1. a-SiO2 (4.1 OH/nm²), bis(ethylcyclopentadienyl)ruthenium adsorbed on a full inhibitor layer of HCOOH (bound by HCOOH + OH* → CHO2* + H2O; 4.1 per nm²), less one molecule per cell,, in-plane cell area 1.45 nm²: transition-state theory on optB88-vdW//r2SCAN+rVV10 (remark: not checked against measurements; one patch of a glass that a learned potential made; the slab has a lower form; with estimated vibrations) Ea(molecular desorption, 250 °C) in the Arrhenius rate law 0.92 eV, log10[k_des,mol (s⁻¹)] at 150 °C 7.3, log10[k_des,mol (s⁻¹)] at 250 °C 9.4, log10[k_des,mol (s⁻¹)] at 350 °C 10.8